Task: estimate the GGA-PBEsol result for AuAg₂ (space group #194) (at a pressure of 6 GPa) (remark: doubtful).
Answer: density 13.91 g/cm³

Task: estimate the GGA-PBE result for Sr2HfGeO6 (space group Fm-3m).
Answer: density 6.807 g/cm³, mean distance to the nearest neighbour 2.117 Å, lattice constant a 7.988 Å and mean distance from the Ge site to its 6 nearest neighbours 1.921 Å

Task: estimate the PBE+D3(BJ) result for InCuAsCl (space group #160).
Answer: density 6.023 g/cm³, mean distance to the nearest neighbour 2.605 Å, lattice constant a 3.277 Å, lattice constant c 25.69 Å and mean distance from the In site to its 6 nearest neighbours 2.714 Å

Q: What does PBE+D3(BJ) give for GaBNP (space group #160)?
A: The density is 4.435 g/cm³, the mean distance to the nearest neighbour is 1.769 Å, the lattice constant a is 3.196 Å, the lattice constant c is 15.93 Å and the mean distance from the Ga site to its 3 nearest neighbours is 1.973 Å.